MgBeMo2N4 in P3m1, #156 by DFT (r2SCAN) → volume 10 Å^3/atom
Sc2MgGeP4 in R-3m, #166 by r²SCAN+rVV10 → volume 18 Å^3/atom
Hg2MnF6 in P-1 by r²SCAN+U+rVV10 → volume 14 Å^3/atom
AlSnAsO4 in P-1, #2 by r²SCAN+rVV10 → volume 14 Å^3/atom